Simulation summary

Task: estimate the r2SCAN+rVV10 with HSE06 band edges result for I-42d AgAlTe2(101) on P-3m1 BaMg2P2(0001).
Answer: valence offset (film less substrate) -0.0222 eV and conduction offset (film less substrate) 0.183 eV

Q: What does r2SCAN+rVV10 give for a vertical Mo$_{0.5}$W$_{0.5}$S$_2$/BiTeI heterostructure of monolayers?
A: The binding energy is 13.6 meV/Å², the spacing is 3.52 Å and the interface dipole is 0.0443 eV.

Q: What does r2SCAN+rVV10 give for a tetragonal Ba$_2$ZrO$_4$(110)/orthorhombic Si$_2$N$_2$O(110) stack?
A: The work of separation is 1.89 J/m², the shortest distance across is 1.62 Å and the interface dipole is -1.07 eV.

Q: What does r2SCAN+rVV10 give for a cubic ZrO$_2$(110)/cubic CdTe(110) stack?
A: The work of separation is 0.696 J/m², the shortest distance across is 2.12 Å and the interface dipole is -1.41 eV.

Task: estimate the r2SCAN+rVV10 result for R-3m KTbS2(0001) on I41/amd YPO4(100).
Answer: work of separation 0.208 J/m², shortest distance across 2.85 Å and interface dipole -0.516 eV

Task: estimate the r2SCAN+rVV10 result for a trigonal Ge$_2$Sb$_2$Te$_5$(0001)/hexagonal WSe$_2$(0001) stack.
Answer: work of separation 0.271 J/m², shortest distance across 3.61 Å and interface dipole 0.0172 eV

Task: estimate the HSE06 with spin–orbit coupling result for the Mg$_{0.3125}$Cd$_{0.0625}$Zn$_{0.625}$O/Mg$_{0.375}$Cd$_{0.0625}$Zn$_{0.5625}$O heterojunction on Mg$_{0.1875}$Cd$_{0.0625}$Zn$_{0.75}$O(10−10).
Answer: electron barrier from the first layer into the second 0.0283 eV, calculated first layer's gap 2.88 eV and calculated second layer's gap 3.08 eV

Q: What does r2SCAN+rVV10 with HSE06 band edges give for single-layer phosphorene/Mg(10-10) (remark: this method failed a lab check: a barrier's change between two contacts, against spectra)?
A: The electron barrier is 0.297 eV and the hole barrier is 1.22 eV.

Q: What does r2SCAN give for AuMo on amorphous ZrO$_2$ (remark: a learned potential made the glass; this method failed a lab check: effective work function on HfO₂)?
A: The effective work function is 4.37 eV.

Q: What does r2SCAN+rVV10 give for a vertical HfNCl/GeSe heterostructure of monolayers?
A: The binding energy is 14.6 meV/Å², the spacing is 3.37 Å and the interface dipole is -0.110 eV.

Task: estimate the r2SCAN+rVV10 result for a CsCl-type TmTl(110)/orthorhombic GeS(001) stack.
Answer: shortest distance across 2.61 Å and interface dipole -0.349 eV

Q: What does r2SCAN give for amorphous LaNbO4 on GaN (remark: a learned potential made the glass)?
A: The insulator density is 5.31 g/cm³ and the insulator's optical permittivity is 4.21.